Calculated properties

Bi diffusion along the Σ9 (221)[1-10] STGB in fcc Cu / PBEsol (remark: the same calculation in r2SCAN missed its lab check; may depend on the cell's width) / migration barrier of the Bi_Cu–V_Cu complex in the [11-4] direction: 1.83 eV / bismuth interstitial or interstitialcy migration barrier in the [1-10] direction: 0.55 eV